Calculated properties

m-ZrO2(-111) fluorinated to 18.0 F per nm², reaction ZrH* + F* + H2(g) → ZrH2* + HF(g) at a top Zr atom (originally bonded to 6 F; already out on the surface, 6.4 Å from its lattice site), for a reconstructed variant of the surface, lateral cell area 1.33 nm²
functional: HSE06-D3(BJ)//r2SCAN+rVV10
remark: not checked against measurements; includes a rearrangement of the surface; the surface has many rebuilt forms, and lower ones may exist; the surface is metastable, as it has a lower form
reaction energy for uptake of the ligand: 1.60 eV